{"formula": "ordered Si₀.₅Ge₀.₅", "sg": "Imm2", "measured": "Si0.5Ge0.5 (alloy, amorphous): optical gap = 1.45 eV (film, hydrogenated a-Si,Ge:H, about 50 at.% Ge, glow discharge, Tauc plot)", "xc": "HSE06", "computed band gap [eV]": 1.03}
{"formula": "Sr₂TiNbO₆", "sg": "P4/mmm", "xc": "LDA (VWN)", "computed band gap [eV]": 0.00}
{"formula": "SnGeSiO₆", "sg": "Cc", "xc": "HSE06@PBE", "computed band gap [eV]": 4.60}
{"formula": "ordered CdS₀.₅Se₀.₅", "sg": "P6₃mc", "xc": "RPBE", "computed band gap [eV]": 0.93}
{"formula": "MoGeO4", "sg": "I-4m2", "case": "at 6 GPa", "xc": "AM05", "computed band gap [eV]": 0.00}
{"formula": "In₂AlSb₂As", "sg": "Imm2", "case": "fixed In₂GaSb₂As cell", "xc": "HSE06", "computed band gap [eV]": 0.74}
{"formula": "CrP", "sg": "P6₃/mmc", "xc": "rSCAN", "computed band gap [eV]": 0.00}
{"formula": "Pb2HgSn2Te5", "sg": "P4mm", "case": "-1% biaxial strain in the (001) plane", "xc": "LDA", "computed band gap [eV]": 0.00}